{"formula": "α-Al2O3", "sg": "R-3c, #167", "case": "Pt_i defect, net spin moment: 0 μB for charge 0, 1 μB for charge -1, metastable defect configuration for charge 0", "xc": "HISS", "remark": "one charge is never the lowest (negative U); one vibration describes it poorly; from an extrapolated curve; such values missed their lab check", "Huang–Rhys S of the final charge state -1 after a vertical transition at the geometry of charge state 0": 90}
{"formula": "Ni_6 on OH-covered monoclinic HfO2(-111) (terminal OH: 2.3 nm⁻², bridging OH: 2.3 nm⁻²)", "case": "most stable structure located, not reacted with the substrate", "xc": "r²SCAN+rVV10", "remark": "this method missed its lab check; rests on an intact structure that is metastable against reacting with the surface", "dissociation energy into adsorbed 3-atom and 3-atom clusters [eV]": 1.68}
{"formula": "gas-phase ligand exchange Ta((CH3)3CN)(N(CH3)2)3 + SiH(CH3)3 → TaH((CH3)3CN)(N(CH3)2)2 + Si(CH3)3(N(CH3)2)", "xc": "ωB97X-D3(BJ)", "ΔS of reaction at 1 bar and 298 K [J/(mol K)]": 31.9, "ΣZPE(products) − ΣZPE(reactants) [kJ/mol]": -2.3}
{"formula": "transition state of the gas-phase abstraction Rh(EtCp)(cod) + OH → Rh(cyclo[C(CH2CH2)CHCHCHCH])(cod) + H2O", "case": "doublet path; cod: 1,5-cyclooctadiene", "xc": "ωB97X-D3(BJ)", "breaking C–H bond length [Å]": 1.20, "bond order (Mayer) of the C–H bond undergoing cleavage": 0.71, "bond-forming O···H distance [Å]": 1.36, "BO_Mayer(O–H) of the forming bond": 0.36}
{"formula": "cubic NiGa", "sg": "Pm-3m, #221", "case": "mode I cleavage on (100), cleavage between adjacent Ga and Ni planes spaced 1.44 Å apart", "xc": "r²SCAN", "remark": "r2SCAN probably overstates the clean faces' magnetism", "unrelaxed separation energy at an opening displacement of 0.15 Å [J/m²]": 0.087, "unrelaxed separation energy at an opening displacement of 0.3 Å [J/m²]": 0.321, "unrelaxed separation energy at an opening displacement of 0.45 Å [J/m²]": 0.632, "unrelaxed separation energy at an opening displacement of 0.6 Å [J/m²]": 0.977, "unrelaxed separation energy at an opening displacement of 0.65 Å [J/m²]": 1.097, "unrelaxed separation energy at an opening displacement of 0.8 Å [J/m²]": 1.462}
{"formula": "clean MgO(100)", "case": "Si atom (bonded to 2 H and 2 N, and to O of the surface) of intact adsorbed SiH2(NEt2)2, adsorbed at a surface density of 0.57 × 10¹⁴ per cm²", "xc": "HSE06 ΔSCF on r²SCAN+rVV10 geometries", "remark": "not checked against measurements", "Si 2p3/2 core-level binding-energy shift relative to Si bonded to 2 H and 2 N in gaseous SiH2(NEt2)2 [eV]": -0.82}
{"formula": "hexagonal La2O3", "sg": "P-3m1, #164", "case": "Zr_La–O_i, charge +2, spin 1/2, about C1 symmetry, nucleus: La with 7 O at 2.34 to 2.74 Å, 4.76 Å from the atom with the most spin", "xc": "DD-PBE0 on HSE06 geometries", "spin density integrated over the atom's Voronoi cell [electrons]": 0.003}
{"formula": "zinc-blende ZnSe", "sg": "F-43m", "case": "vacancy of Zn next to a vacancy of Zn, in its lowest form at each charge", "xc": "HSE06", "remark": "the pair may not be bound; not checked against measurements", "P_min (q = -4, E_F at VBM), lowest principal value of the elastic dipole tensor P_ij (P > 0 for expansion) [eV]": -6.2, "intermediate principal component of the defect elastic dipole in charge state -4, Fermi energy at the valence-band maximum, positive for a defect that expands the host [eV]": -5.4, "P_max(q = -4, E_F = E_VBM), largest eigenvalue of the elastic dipole tensor (positive = expansion) [eV]": -5.2}
{"formula": "product complex of the gas-phase protolysis RuCp2 + CH3SH → Ru(CH3S)Cp + CpH", "case": "total electron spin 0", "xc": "PW6B95-D3(BJ)//ωB97X-D3(BJ)", "remark": "not checked against measurements", "enthalpy relative to the separated reactants at 298 K [kJ/mol]": 79.3}
{"formula": "dissociation of adsorbed CHNH into CNH* and H* on Al-terminated ZrAl3(110) (D0₂₃ structure)", "xc": "RPBE//rev-vdW-DF2", "remark": "not checked against measurements", "reaction energy with each species adsorbed separately [eV]": 0.89}
{"formula": "gaseous Hf(iPr)(NMe2)3", "case": "name: tris(dimethylamido)(isopropyl)hafnium", "xc": "ωB97X-D3(BJ)", "distance from the hafnium centre to a ligand carbon atom [Å]": 2.263, "distance from the hafnium centre to a ligand nitrogen atom [Å]": 2.035, "smallest ∠(C–Hf–N) [°]": 105, "max. bond angle C-Hf-N [°]": 108, "smallest N–Hf–N bond angle [°]": 112, "maximum N-Hf-N angle [°]": 113}
{"formula": "N on O's site near the interface of amorphous Al2O3 on amorphous In3GaZn2O8", "case": "2.4 Å into the amorphous In3GaZn2O8 from interface 1, at a site bonded to 2 Ga + 1 Zn, Fermi level at the VBM of amorphous In3GaZn2O8, against N2 molecules and O2 molecules", "xc": "HISS", "remark": "one site in one model; not checked against measurements", "formation energy for a defect charge of 0 [eV]": 4.62, "formation energy for a defect charge of -1 [eV]": 7.56}
{"formula": "Ge–Si oxidation by HO2⁻(aq) in SiGe modeled as the Ge(SiH3)F2-SiH3 cluster", "case": "with 3 extra water molecules treated explicitly, 1 mol L⁻¹ etchant, oxidation via a multistep mechanism", "xc": "r²SCAN-D4/SMD//B3LYP-D4", "remark": "this method missed its lab check; the change with temperature is unreliable; rough, as its top isn't a saddle; ωB97M-V's barriers for Ge and SiGe are far above those from measured etch rates", "per-bond log10 TST rate (rate in s⁻¹) for 1 M etchant at T = 80 °C": 4.6}
{"formula": "zinc-blende ZnTe", "case": "Cl_Te–H_i, charge 0, C2v symmetry, local vibrational mode: the highest of 4, an asymmetric Zn-H-Zn stretch", "xc": "PBEsol at r²SCAN's lattice", "remark": "rough, as the stretch pulls hard on its neighbours", "harmonic wavenumber for a supercell of 64 lattice sites with single-k-point sampling [cm-1]": 1417}
{"formula": "reaction Cu(dmap)2* → Cu(dmap)* + dmap* on Al-terminated θ-CuAl2(001) precovered with 21.9 Cu per nm²", "case": "1.83 nm² cell, dmap: 1-dimethylamino-2-propoxide", "xc": "harmonic transition-state theory on optB88-vdW//rev-vdW-DF2", "remark": "the same calculation in rev-vdW-DF2 missed its lab check on clean surfaces' barriers; the layer has a lower arrangement that the search missed; the saddle has no imaginary mode on a rigid slab; the layer rearranges into a lower form than its reference; the layer is metastable; may be too fast, as any rise to the separated fragments isn't counted", "common logarithm of the reaction probability per molecule striking the surface from the gas at 300 °C": 0.0}
{"formula": "Rh(CO)_ads → Rh_ads + CO_ads on rhodium (100)", "xc": "harmonic transition-state theory on r²SCAN+rVV10//rev-vdW-DF2", "remark": "the same calculation in rev-vdW-DF2 missed its lab check on barriers", "log10 k_fwd (s⁻¹) at 200 °C": 10.4, "log10 k_fwd (s⁻¹) at 300 °C": 10.9, "log10 k_fwd (s⁻¹) at 400 °C": 11.2, "log10 of the reverse reaction rate per site in s⁻¹ at unit coverages and 300 °C": 9.8}
{"formula": "bilayer of SnSSe (S-Sn-Se from the bottom) on SnSSe (Se-Sn-S from the bottom) sliding from AcB CaB to AcB AbC stacking", "case": "stacking listed bottom to top, anions in uppercase", "xc": "rev-vdW-DF2", "remark": "the same calculation in r2SCAN+rVV10 missed its lab check; sensitive to the choice of valence shells", "shear domain wall width (Frenkel-Kontorova model) [nm]": 3.15}
{"formula": "tetragonal Ta4N3", "sg": "I4/mmm, #139", "case": "Be_N defect, NaCl-type lattice with ordered vacancies, most favourable of the nonequivalent sites", "xc": "r²SCAN", "remark": "not checked against measurements; the ideal crystal is unstable in this method", "solution energy of Be relative to bulk Be and N2 [eV]": 3.86}
{"formula": "monoclinic ZrO2", "sg": "P21/c", "case": "Ge on Zr's site next to N on O's site, charge 0, spin 1/2, on the O site with 3 Zr at a mean 2.09 Å, about C1 symmetry, nucleus: N with 1 Ge at 1.93 Å and 2 Zr at 2.25 to 2.28 Å, part of the defect and with the most spin", "xc": "HSE06", "remark": "this charge is never the stable one", "¹⁴N isotropic hyperfine coupling constant [MHz]": 24.9, "dipolar hyperfine coupling T of ¹⁴N (A∥ = A_iso + 2T) [MHz]": 38.9, "C_Q(¹⁴N) [MHz]": 5.28, "EFG asymmetry (V_xx − V_yy)/V_zz": 0.86, "spin density integrated over the atom's Voronoi cell [electrons]": 0.901, "local s-channel spin population (PAW-sphere projection) [electrons]": 0.020}
{"formula": "amorphous multicomponent oxide with In, Ga and Zn cations in a mole ratio of 2:3:1", "case": "O atom (neighbours Ga at 1.85 Å (which has 4 O), Ga at 1.88 Å (4 O), Ga at 2.00 Å (5 O)), sample 6, generated by quenching, no defect introduced, smeared by 1 eV, energy axis anchored to the peak position measured for ZnO", "xc": "r²SCAN with a full core hole", "remark": "such values missed their lab check; a learned potential made the glass", "oxygen K-edge XAS onset (0.25 Mb cross-section threshold) [eV]": 532.59, "O K-edge XAS intensity-weighted average energy (IWAE, 528–548 eV) [eV]": 538.53, "oxygen K-edge absorption peak energy (1st of 2 peaks) [eV]": 535.1, "energy of the 2nd of 2 maxima in the oxygen K-edge X-ray absorption spectrum [eV]": 538.0}
{"formula": "SiH3 adsorbed on Si-terminated NbSi2(10-12) precovered with 13.7 Si per nm²", "case": "1.53 nm² cell", "xc": "optB88-vdW//rev-vdW-DF2", "remark": "the same calculation in rev-vdW-DF2 missed its lab check on clean surfaces; the layer has a lower arrangement that the search missed", "formation energy relative to SiH4(g) and H2(g) [eV]": -0.74, "ΔΔE_ads vs. clean surface (positive = weaker binding) [eV]": 0.11}
{"formula": "hexagonal 2H-WS2 (P63/mmc) with W sites 4.17% occupied by Sn (7.7×10²⁰ dopants/cm³)", "case": "bulk layered material, ordered neutral dopants, lattice constants fixed at pristine r2SCAN+rVV10 values, SOC neglected", "xc": "HSE06 on r²SCAN+rVV10 geometries", "remark": "not checked against measurements; its carriers are neither clearly free nor bound; the valence band edge is ill-defined", "theoretical mean energy of the in-gap dopant band (VBM = 0) [eV]": 0.22, "theoretical lowest energy of the dopant-induced band in the gap, referenced to the top of the valence band [eV]": 0.00, "theoretical E_top − E_VBM for the impurity band in the gap [eV]": 0.29, "electron occupancy of the impurity band in the bandgap [%]": 14, "Sn character of the in-gap impurity band [%]": 4, "proportion of the impurity-induced gap states on the tin atom's nearest neighbours [%]": 7}
{"formula": "cubic GaP", "sg": "F-43m, #216", "case": "P primary knock-on atom (PKA), 144-atom simulation box at 0 K, one trajectory at recoil energy 17.2 eV, 4 bonded Ga neighbours, knock-on along [0.17 -1 0.01] at 48° to the direction towards one of them, Ga atom 4.2 Å forward along the recoil axis and 1.6 Å off it", "xc": "r²SCAN molecular dynamics", "instantaneous KE of the primary recoil (t = 4.38 fs) [eV]": 15.93, "instantaneous KE of the primary recoil (t = 5.51 fs) [eV]": 15.26, "instantaneous KE of the primary recoil (t = 7.85 fs) [eV]": 13.66, "instantaneous KE of the primary recoil (t = 11.63 fs) [eV]": 11.22, "instantaneous KE of the primary recoil (t = 17.23 fs) [eV]": 9.35, "instantaneous KE of the primary recoil (t = 26.35 fs) [eV]": 8.08}
{"formula": "Ru(dmbd)(CO)3 adsorbed on Al-terminated RuAl(100) precovered with 22.3 Ru per nm²", "case": "1.61 nm² cell, dmbd: 2,3-dimethylbutadiene", "xc": "RPBE//rev-vdW-DF2", "remark": "the same calculation in rev-vdW-DF2 missed its lab check on clean surfaces; an adsorbed state may be short-lived; it may split as it lands; the search may have missed a lower arrangement of the layer; it binds differently on the clean surface", "ΔΔE_ads vs. clean surface (positive = weaker binding) [eV]": -3.01}
{"formula": "Ru(acac)2(CO)2 adsorbed on Ru(10-15) precovered with 1.2 acac per nm²", "case": "1.69 nm² cell, acac: acetylacetonate", "xc": "r²SCAN+rVV10//rev-vdW-DF2", "remark": "the same calculation in rev-vdW-DF2 missed its lab check on clean surfaces; an adsorbed state may be short-lived; it binds differently on the clean surface", "ΔΔE_ads vs. clean surface (positive = weaker binding) [eV]": 0.41}
{"formula": "HF-induced Si–O bond scission in Si(CH3)F2–OSiH3 (low-k OSG cluster model) in water", "case": "associative pathway, 3 additional explicit waters, etchant concentration 1 mol/L", "xc": "LC-ωPBE-D3(BJ)/SMD//B3LYP-D4", "remark": "this method missed its lab check", "relative Gibbs energy of the pre-reactive complex (25 °C, separated reactants as zero) [kJ/mol]": 34.7, "Gibbs free energy of the first transition state (Si-F bond formation and 2 H transfers) relative to the separated reactants at 25 °C [kJ/mol]": 54.3, "Gibbs free energy of the first intermediate (adduct) relative to the separated reactants at 25 °C [kJ/mol]": 44.3, "Gibbs energy ΔG of transition state 2 (transfer of hydrogen) relative to the infinitely separated reactants at 25 °C [kJ/mol]": 52.4, "relative Gibbs energy of the adduct INT2 (25 °C, separated reactants as zero) [kJ/mol]": 50.0, "ΔG(TS3, Si–O cleavage) vs. separated reactants at 25 °C [kJ/mol]": 54.0}
{"formula": "a-InGaZnO4 cooled at a rate of 270 × 10¹² K/s", "case": "O atom (neighbours Ga at 1.92 Å (which has 4 O), Zn at 2.16 Å (4 O), In at 2.16 Å (6 O), In at 2.23 Å (5 O); 1.53 Å from the defect) at an O vacancy (charge +2; the missing O was bonded to 1 In and 2 Ga; nearest metals Ga at 2.0 Å, In at 2.1 Å, In at 2.8 Å, Ga at 3.0 Å and Ga at 3.1 Å)", "xc": "r²SCAN with half a core hole", "remark": "such values missed their lab check; a learned potential made the glass", "O K-edge NEXAFS onset shift referenced to the same atom without the defect [eV]": 0.14, "O K-edge XANES centroid shift (same atom, with defect minus without) [eV]": -0.45}
{"formula": "amorphous multicomponent oxide with In, Ga and Zn cations in a mole ratio of 1:4:1", "case": "In atom (with a share of the trapped electrons; neighbours O at 2.08, 2.11, 2.26 and 2.34 Å; nearest metal Ga at 2.62 Å; 5.64 Å from the defect) at interstitial H (charge -1; as a hydroxyl; nearest metals Zn at 2.4 Å, Ga at 2.4 Å, Ga at 2.4 Å, Ga at 2.5 Å and Ga at 2.7 Å)", "xc": "HSE06 ΔSCF on r²SCAN geometries", "remark": "not checked against measurements; a learned potential made the glass; metals trap two of the electrons, and in HSE06 such forms are almost never as stable as charge +1; includes a lasting rearrangement of the glass; without the cell's charged background, about 0.2 eV higher per unit of positive charge", "In 3d chemical shift in binding energy, referenced to the average of all In sites in the defect-free film [eV]": -0.65}
{"formula": "Re", "sg": "P63/mmc", "case": "F trapped at a vacancy, vacancies in equilibrium, under 1 bar each of HF and H2, if no compound forms", "xc": "PBEsol on rescaled r²SCAN geometries", "remark": "not checked against measurements", "log10 of the equilibrium concentration of dissolved F in atoms per host atom at 100 °C": -67.6, "log10 of the equilibrium concentration of dissolved F in atoms per host atom at 400 °C": -39.4, "log10 of the equilibrium concentration of dissolved F in atoms per host atom at 800 °C": -26.3}
{"formula": "NH2 on clean Ag(111)", "case": "molecular adsorption, coverage 0.87 nm⁻²", "xc": "RPBE", "minimum N-Ag distance between adsorbate N and surface Ag [Å]": 2.25}
{"formula": "amorphous In-Zn oxide (In:Zn = 1:3)", "case": "O atom (bonded to 2 In and 1 Zn; 3.57 Å from the defect) at an O vacancy (charge 0; the missing O was bonded to 3 In and 1 Zn; nearest metals In at 1.8 Å, In at 2.0 Å, Zn at 2.5 Å, In at 2.7 Å and In at 3.5 Å)", "xc": "HSE06 on r²SCAN geometries", "remark": "such values missed their lab check; a learned potential made the glass; it may ionize in a larger cell", "¹⁷O QCC (C_Q) [MHz]": 5.15}
{"formula": "trigonal W2C", "sg": "P-31m, #162", "case": "Ge_W defect, chemical-potential range limited by precipitation of the pure elements or by vacancies forming spontaneously, without other compounds as competing phases", "xc": "PBEsol on r²SCAN geometries", "remark": "not checked against measurements", "defect formation energy of dissolved Ge, W-rich chemical potentials, bulk Ge reference [eV]": 2.80, "defect formation energy of dissolved Ge, C-rich chemical potentials, bulk Ge reference [eV]": 2.70}